DFT results

Compound  Symmetry  System  Method  Remark  Result
Sc3CoIn2 (110) surface  P4/mmm, tetragonal  9.0 Å film  PBEsol+DMFT  -  largest long-lived d-shell local moment in the paramagnetic state 0.487 μ_B; largest instantaneous d-electron local moment 1.501 μ_B; ratio of the quasiparticle effective mass to the band mass 1.173
YRu6P4  P-6m2  -  optB88-vdW  doubtful: the average over energy may be far from the value at the Fermi level itself, and can even change the other way  N(E) within ~0.4 eV of EF 0.476 states/eV per atom
Co3Si  P63/mmc  Al substituting for Si, 1 in 6  optB88-vdW  doubtful: it includes the strain energy of another functional's geometry  substitutional energy 0.64 eV
BaSr2CaSb2O  I4mm  -  DFT-HSE06  -  elastic stiffness constant C44 21.24 GPa; mixing energy relative to BaSr3Sb2O and BaCa3Sb2O in the I4mm structure 45.50 meV per atom; Poisson's ratio νH in the Hill approximation 0.229; polycrystalline P-wave velocity 3.828 km s⁻¹; polycrystalline transverse sound velocity 2.271 km s⁻¹; Debye temperature (elastic) 237.7 K
Mg3YPd4  P4/mmm, tetragonal  Lu_Y center, 1 in 4  DFT-PBEsol  -  N(E) within ~0.4 eV of EF 0.395 states/eV per atom
LaTiAlGe2 (100) surface  I-4m2, tetragonal  8.1 Å film  DFT-PBEsol  -  work function φ 3.78 eV
LuAgTe2 (001) surface  P-421m, tetragonal  9.2 Å film  DFT-HSE06  -  γ_surf 0.32 J m-2
YInSe3  P3m1, trigonal  Sb_Se center (next to 1 In), 1 in 27  N12  doubtful: it includes the strain energy of another functional's geometry  substitutional energy 2.59 eV
beta-PbO2 (001) surface  P42/mnm, tetragonal  6.8 Å film  DFT-r2SCAN  -  IP 7.11 eV
NbVRu2 (110) surface  P4/mmm, tetragonal  4.1 Å film  DFT-PBEsol  -  work function φ 4.52 eV
FeSbTe  Pnma, orthorhombic  -  PBEsol+DMFT  not the ground state  theoretical band-gap energy 0.00 eV
SrBi2HfS5O  P1, triclinic  -  MACE-MPA-0 (machine-learned potential)  -  incompressibility 39 GPa
Zr2WVC4 (11-20) surface  R3m, rhombohedral  6.3 Å film  PET-OMAD-S (machine-learned potential)  -  γ_surf 3.06 J m-2
Pb4SnS4Se  Imm2  (010) surface, 5.9 Å film  DFT-HSE06  -  theoretical band-gap energy 1.97 eV
Mn2Ge  P63/mmc, hexagonal  -  DFT-PBEsol  -  N(E) within ~0.4 eV of EF 0.958 states/eV per atom; spin polarization near the Fermi level -11.92 %; largest on-site spin moment 2.158 μ_B
Ag2Te2O7  Imma, orthorhombic  vanadium dopant on a Te site (site 2 of 2), 1 in 8  DFT-PBEsol  -  substitutional energy -4.72 eV